We ran r2SCAN+rVV10 on a surface Ga atom (bonded to 3 As, and to N of the adsorbate; 0.2 Å below the adsorbate-free surface's top heavy atom) beside intact adsorbed SiH(NMe2)3 on GaAs(110) (clean surface) (0.74 nm⁻² coverage) and found that its smallest bonded Ga–As distance is 2.44 angstrom, its length of the longest gallium–arsenic bond is 2.53 angstrom and its surface–adsorbate Ga–N bond length is 2.14 angstrom.